Calculated properties

GW (G₀W₀@r²SCAN) gives SO2 (Aea2) (-1% uniaxial strain along [010]) a calculated smallest direct gap of 7.648 eV.
HSE06 gives tetragonal Sr₄ZnO₅ (I4) a formation energy of -2.4 eV per atom.